Simulation summary

Within r²SCAN, the (100) surface of SrPtAl2Si (space group I4mm) (12.6 Å film) is found to have a specific surface energy of 1.17 J/m2. The (11-20) surface of LaAu2ZnGa2 (space group P-3m1, no. 164) (6.6 Å slab) was studied in r²SCAN, where its specific surface energy equals 1.05 J/m2. The (11-20) surface of IrCo2Ag (space group R-3m, no. 166) (6.6 Å slab) was studied in vdW-DF-cx (remark: doubtful: it includes the strain energy of another functional's geometry), where its specific surface energy equals 2.49 J/m2. The (110) surface of TiFeCoGa (space group F-43m, no. 216) (8.1 Å slab) was studied in GGA-PBEsol, where its specific surface energy equals 2.59 J/m2. The (110) surface of Hf4ZrC5 (space group I4/m) (10.3 Å film) was studied in HSEsol (remark: doubtful: it includes the strain energy of another functional's geometry), where its specific surface energy equals 3.02 J/m2. Within r²SCAN, the (010) surface of Ta6W5Mo (space group Immm, no. 71) (20.4 Å slab) is found to have a specific surface energy of 3.07 J/m2. The (100) surface of MgAuZn2 (space group I-4m2) (12.2 Å film) was studied in DFT-LDA (remark: doubtful: it includes the strain energy of another functional's geometry), where its specific surface energy equals 1.16 J/m2. Within r2SCAN+SOC, the (010) surface of TaWMo2 (space group Imm2, no. 44) (6.7 Å slab) (remark: doubtful: it includes the strain energy of another functional's geometry) is found to have a specific surface energy of 3.27 J/m2. Within GGA-PBEsol, the (101) surface of TiNb2B2 (space group P4/mbm, no. 127) (11.5 Å slab) is found to have a specific surface energy of 3.50 J/m2. The (11-20) surface of PdAs2O6 (space group P-31m) (7.3 Å film) was studied in r²SCAN, where its specific surface energy equals 0.96 J/m2. The (110) surface of Sc4CoCu3 (space group P4/mmm, no. 123) (6.7 Å slab) was studied in r²SCAN (remark: doubtful), where its specific surface energy equals 1.53 J/m2. The (010) surface of Li2PbGeS3Se (space group Cm, no. 8) (13.8 Å slab) was studied in SevenNet-0 (machine-learned potential), where its specific surface energy equals 0.25 J/m2.